Calculated properties

Calculations on Ti₂SiGe (P6̄m2, hexagonal) (+2% biaxial strain in the (11-20) plane) with rSCAN yield a cell volume per atom of 17.6 A^3/atom.

With DFT-LDA, we obtain for ScGaAl₂O₆ (R3, rhombohedral) (+3.6% biaxial strain in the (10-10) plane) a cell volume per atom of 9.8 A^3/atom.